At the HISS level, a (100)-oriented Zr5TiC6 surface (C2/m) (d_slab = 20.8 Å) (remark: doubtful) shows an electron work function of 4.23 eV.
At the HSE06 level, the (010) surface of La2CuSn6 (Amm2) (8.9 Å film) shows an electron work function of 3.99 eV.
According to r2SCAN+SOC, a (110)-oriented Mg4La5Al surface (P4/mmm) (d_slab = 8.2 Å) has an electron work function of 3.24 eV.
At the r2SCAN level, a (010)-oriented NbW surface (Cmmm) (d_slab = 6.8 Å) shows an electron work function of 4.75 eV.
According to LDA, a (111)-oriented L12 TiIr3 surface (Pm-3m) (d_slab = 11.1 Å) has an electron work function of 5.36 eV.
According to optPBE-vdW, a (101)-oriented LaRhNiSnAs surface (P4/nmm) (d_slab = 11.9 Å) has an electron work function of 3.42 eV.
According to r2SCAN, a (11-20)-oriented surface of scandium polonide (ScPo) (P6_3/mmc) (d_slab = 4.0 Å) has an electron work function of 3.70 eV.
According to optB88-vdW, a (101)-oriented Nb5Ir4Rh surface (P4/mmm) (d_slab = 5.6 Å) has an electron work function of 3.95 eV.
At the r2SCAN+D3(BJ) level, the (001) surface of Sr2P (Fd-3m) (9.3 Å film) shows an electron work function of 2.68 eV.
According to PBEsol, a (101)-oriented BiTeS2O surface (P4/nmm) (d_slab = 11.3 Å) has an electron work function of 4.64 eV.
At the rVV10 level, a 2D sheet of ordered Hf0.6Zr0.4S1.2Te0.8 (Cm) (number of layers: 1) (remark: doubtful) shows an electron work function of 5.08 eV.
At the PBEsol level, a (101)-oriented Hf4InSn surface (P4/mcc) (d_slab = 4.3 Å) shows an electron work function of 4.16 eV.
According to PBEsol, a (110)-oriented SrLa4Se5 surface (I4/mmm) (d_slab = 12.1 Å) has an electron work function of 2.45 eV.
According to HSE06, a (110)-oriented Hf4MnRh3 surface (P4/mmm) (d_slab = 6.8 Å) (remark: doubtful) has an electron work function of 4.05 eV.
At the r2SCAN level, the (010) surface of AuAsTe (Cm) (4.0 Å film) shows an electron work function of 3.96 eV.
At the PBEsol level, the (001) surface of Ni (Fm-3m) (12.1 Å film) shows an electron work function of 5.06 eV. Measurements on it find a work function of 5.22 eV ((001) face).
At the HSE06 level, the (11-20) surface of Sc4NiCu2Ga (R-3m) (6.8 Å film) shows an electron work function of 3.63 eV.
According to r2SCAN, the (11-20) surface of Zr2C (R-3m) (6.6 Å film) has an electron work function of 3.06 eV.
At the PBEsol level, a (100)-oriented SrNiGe3 surface (I4mm) (d_slab = 6.5 Å) shows an electron work function of 3.92 eV.
According to PBEsol, a (001)-oriented NiAu2Zn2 surface (C2/m) (d_slab = 10.6 Å) has an electron work function of 4.49 eV.
According to HISS, a (10-10)-oriented LaPdSn surface (P-62m) (d_slab = 19.7 Å) has an electron work function of 2.71 eV.
According to rev-vdW-DF2, a (101)-oriented Nb4Sn3 surface (I4/mmm) (d_slab = 7.0 Å) has an electron work function of 3.91 eV.
At the PBEsol level, a (010)-oriented Pd3Ge surface (Pnma) (d_slab = 3.9 Å) shows an electron work function of 4.65 eV.
At the HSE06 level, a (110)-oriented Ba3Pd2Ge4 surface (C2/m) (d_slab = 15.9 Å) shows an electron work function of 2.97 eV.